First-principles data

compound	symmetry	case	functional	remark	result
beta-gallium telluride	-	Lu$_{\mathrm{Te}}$ defect, Lu doping level: 25%	v2-sregTM	-	calculated gap between the highest occupied and lowest unoccupied levels 0.000 eV
AlBN$_2$	#156	-	WC	-	calculated band gap 4.08 eV
Hf$_3$Au$_4$	#139	-	PET-OMAD-S (machine-learned potential)	-	atomic volume 18.4 Å3/atom
La$_4$Zn$_2$In	#166	(0001) face, thickness t = 8.4 Å	r2SCAN	-	work function 2.30 eV
Zr$_5$Sn$_3$S	#193	V$_{\mathrm{Sn}}^{×}$ defect, supercell size: 36 atoms, reference: pure elements	PBEsol	-	formation enthalpy 3.90 eV
perovskite calcium titanate	#62	Ba$_{\mathrm{Ca}}$ defect, 1-in-8 replacement	PBEsol	-	energy of substitution 0.92 eV
WSSe	#62	V$_{\mathrm{W}}^{×}$ defect, supercell size: 24 atoms, reference: pure elements	vdW-DF2	doubtful: it includes the strain energy of another functional's geometry	formation enthalpy 3.66 eV
Sc$_2$MnRh$_3$	#164	(11$\bar{2}$0) face, thickness t = 8.8 Å	HSE06	-	N(E) within ~0.2 eV of E$_F$ 0.384 states/eV per atom; degree of spin polarisation around E$_F$ -11.02 %; maximum atom-resolved spin moment 4.439 Bohr magnetons
IrSnS$_4$	#10	two-dimensional crystal, 2L	r²SCAN+rVV10	-	ionisation energy 5.93 eV
Cr$_4$ZnGaS$_8$	#119	-	LDA	-	N(E) within ~0.4 eV of E$_F$ 0.368 states/eV per atom; degree of spin polarisation around E$_F$ 21.02 %; maximum atom-resolved spin moment 3.177 Bohr magnetons
La$_3$Y$_3$P$_2$As$_4$	#5	-	HSE06	doubtful: it includes the strain energy of another functional's geometry	enthalpy of mixing ΔH$_{mix}$ from the Immm end members La$_3$PAs$_2$ and Y$_3$PAs$_2$ 24.66 meV atom⁻¹
VRh2Ga	P4/mmm	(110) surface, 5.9 Å film	r²SCAN+SOC	-	specific surface energy 2.15 J m-2
L12 TiIr$_3$	#221	Hf$_{\mathrm{Ti}}$ defect, 1-in-8 replacement	HSE06	-	N(E) within ~0.4 eV of E$_F$ 0.534 states/eV per atom
Cs2PbBrI3	Immm	(100) surface, 8.8 Å film	MS0	-	electron affinity χ 3.08 eV
ScCuSe2	-	(110) film, about 11 Å thick (on the ordered crystal's own axes), with Te for the outermost Se	HSEsol	-	calculated band gap 1.48 eV
Ga$_2$Se$_2$Te	#109	As$_{\mathrm{Te}}$ defect, 1-in-6 replacement	LDA	doubtful: it includes the strain energy of another functional's geometry	energy of substitution 1.47 eV
Sr$_2$LuNbO$_6$	#14	(010) face, thickness t = 5.8 Å	r²SCAN+D3(BJ)	-	ionisation energy 4.93 eV
CuAgSb$_2$S$_4$	#31	-	PBEsol	-	effective mass of electrons 0.57 m_e
Ca$_2$LaY	#99	(110) face, thickness t = 10.5 Å	vdW-DF-cx	-	calculated band gap 0.00 eV
Tl$_2$SnTe$_5$	#69	As$_{\mathrm{Te}}$ defect (site 2 of 4), 1-in-20 replacement	vdW-DF3-opt2	-	calculated gap between the highest occupied and lowest unoccupied levels 0.000 eV
TiNi$_4$P$_2$	#136	(001) face, thickness t = 3.5 Å	r2SCAN	-	work function 4.77 eV
MgAg$_6$Al	#123	Hg$_{\mathrm{Al}}$ defect, 1-in-4 replacement	optPBE-vdW	-	N(E) within ~0.4 eV of E$_F$ 0.287 states/eV per atom
FeRhCu$_2$	#119	(100) face, thickness t = 5.5 Å	HSEsol	-	net magnetic moment μ 1.05 μB per atom
Zr$_2$SSe$_3$	#31	-	HSE06+D3	-	atomic volume 25.7 Å3/atom
PdPt$_3$Au$_2$Zn$_2$	#107	-	HSE06	-	calculated band gap 0.00 eV
Hf$_2$IrAl$_3$	#166	Hf$_{\mathrm{Ir}}^{×}$ defect, supercell size: 24 atoms	r2SCAN	-	N(E) within ~0.4 eV of E$_F$ 0.672 states/eV per atom
CuSbSeTe	C2/m	-	HSEsol	-	calculated band gap 0.77 eV
RhAu2Zn3	P4/mmm	-	r2SCAN	-	a 2.999 Å; c-axis length 9.901 Å; ρ 12.92 g/cm3; average nearest-neighbor distance ⟨d$_{NN}$⟩ 2.659 Å; average distance from Au to its 14 nearest neighbors 2.906 Å
Ga$_2$Al$_5$BAs$_8$	#42	V$_{\mathrm{As}}^{×}$ defect (site 2 of 4), supercell size: 32 atoms	PBEsol	doubtful	total magnetic moment per cell 1 Bohr magnetons
WAg	#67	(100) face, thickness t = 4.7 Å	LDA	-	work function 4.58 eV
Zr2NbSe6	-	Te substituting for Se (next to 1 Nb and 2 Zr) in a sheet, 1 in 18	rev-vdW-DF2	-	work function 5.15 eV
RbKGe$_2$H$_6$	#6	-	r2SCAN	-	S-wave velocity of the polycrystalline material 1.709 km s⁻¹; θ$_D$^el 215.9 K